- Bi₂CuO₆ in P4₂/mnm, #136: SevenNet-l3i5 (machine-learned potential) lowest Γ-point phonon frequency excluding acoustic modes (imaginary reported as negative) 45.55 1/cm
- AlB2N3 in P63/mmc, at 3 GPa: SevenNet-l3i5+D3(BJ) (machine-learned potential) lowest Γ-point phonon frequency excluding acoustic modes (imaginary reported as negative) -441.6 1/cm
- Ni₃Cu in Pm3̄m, #221, pressurized to 8 GPa: MACE-MPA-0 (machine-learned potential) lowest Γ-point phonon frequency excluding acoustic modes (imaginary reported as negative) 192.9 1/cm
- wurtzite zinc sulphide in P6₃mc, #186: PW91 lowest Γ-point phonon frequency excluding acoustic modes (imaginary reported as negative) 67.79 1/cm
- PbSiGe in Cm, #8: SevenNet-0 (machine-learned potential) (remark: doubtful: it relaxed to a cell whose proportions differ from the given one's by over 8%) lowest Γ-point phonon frequency excluding acoustic modes (imaginary reported as negative) 31.53 1/cm
- MgGeO₂ in P4mm, #99: PBE+D3(BJ) lowest Γ-point phonon frequency excluding acoustic modes (imaginary reported as negative) 90.23 1/cm
- RuHfSn₂O₆ in C2/m, #12: SevenNet-0 (machine-learned potential) lowest Γ-point phonon frequency excluding acoustic modes (imaginary reported as negative) 66.90 1/cm
- cubic perovskite MoBaO₃ in Pm3̄m, #221: r2SCAN lowest Γ-point phonon frequency excluding acoustic modes (imaginary reported as negative) 145.0 1/cm
- AgRu in P4/mmm, #123, at the lattice parameters of RuIr: PBEsol lowest Γ-point phonon frequency excluding acoustic modes (imaginary reported as negative) 199.4 1/cm
- ZnSnO3 in R32: PBE lowest Γ-point phonon frequency excluding acoustic modes (imaginary reported as negative) 84.94 1/cm
- SnGeSi2O8 in C2: LDA (remark: doubtful: it relaxed to a cell whose proportions differ from the given one's by over 8%) lowest Γ-point phonon frequency excluding acoustic modes (imaginary reported as negative) 78.14 1/cm
- Li3Ag in Fm-3m, +1.6% biaxial strain in the (001) plane: PBEsol lowest Γ-point phonon frequency excluding acoustic modes (imaginary reported as negative) 169.8 1/cm
- MgGeZnO3 in P3m1: PBEsol lowest Γ-point phonon frequency excluding acoustic modes (imaginary reported as negative) -61.20 1/cm
- GaAlY₆N₈ in C2/m, #12: PET-OMAD-S (machine-learned potential) lowest Γ-point phonon frequency excluding acoustic modes (imaginary reported as negative) 67.61 1/cm
- ZnMgO₂ in P3m1, #156, uniaxial [0001] strain of -3%, laterally clamped: PBEsol lowest Γ-point phonon frequency excluding acoustic modes (imaginary reported as negative) 134.8 1/cm
- GaY₂P₃ in P6̄m2, #187: PET-OMAD-S (machine-learned potential) lowest Γ-point phonon frequency excluding acoustic modes (imaginary reported as negative) 27.99 1/cm
- cubic ReO3 in Pm-3m, +0.5% biaxial strain in the (110) plane: PET-OMat-S (machine-learned potential) lowest Γ-point phonon frequency excluding acoustic modes (imaginary reported as negative) 337.3 1/cm
- HfZrO4 in Cmmm: SevenNet-l3i5 (machine-learned potential) lowest Γ-point phonon frequency excluding acoustic modes (imaginary reported as negative) 109.0 1/cm
- Sn₅MgAs₄ in P4̄2m, #111: PET-OMAD-S (machine-learned potential) lowest Γ-point phonon frequency excluding acoustic modes (imaginary reported as negative) -30.95 1/cm
- cesium hexafluoroarsenate (CsAsF₆) in R3̄, #148: PET-OMAD-S (machine-learned potential) lowest Γ-point phonon frequency excluding acoustic modes (imaginary reported as negative) 55.39 1/cm
- CaSr₂Cl₆ in I4/mmm, #139: PET-MAD-S 1.6 (machine-learned potential) lowest Γ-point phonon frequency excluding acoustic modes (imaginary reported as negative) -68.75 1/cm
- CdK₄P₂ in R3̄m, #166, under uniaxial strain of +0.8% in the [112̄0] direction: r2SCAN lowest Γ-point phonon frequency excluding acoustic modes (imaginary reported as negative) 51.87 1/cm
- Co₂NCl in P4̄m2, #115: PET-OMat-S (machine-learned potential) lowest Γ-point phonon frequency excluding acoustic modes (imaginary reported as negative) 115.4 1/cm
- Si₅C₃ in P4̄3m, #215, ε_biax = -3% in the (001) plane: Tersoff (force field) lowest Γ-point phonon frequency excluding acoustic modes (imaginary reported as negative) 402.4 1/cm